First-principles data

According to r2SCAN+rVV10+SOC, rhombohedral Nb-Mo compound Nb$_2$Mo$_3$ [R-3m] has a density of states within about 0.4 eV of the Fermi level of 0.542 states/eV per atom.